Calculated properties

Pb4SSeTe2 in Pm, no. 6, S_Se^×, pure-element reservoirs, 32-atom supercell by LDA (remark: doubtful: it includes the strain energy of another functional's geometry) → formation energy -0.01 eV
SiSrZn in P6_3/mmc, no. 194, (11-20)-oriented surface, t_film = 8.5 Å by PBEsol → surface energy 1.05 J/m2
Pd12TaY3 in P4/mmm, no. 123 by r2SCAN → lattice constant a 4.051 Å, lattice constant c 16.21 Å
MgZr2Mo in P4/mmm by r²SCAN+SOC → density of states within about 0.4 eV of the Fermi level 0.891 states/eV per atom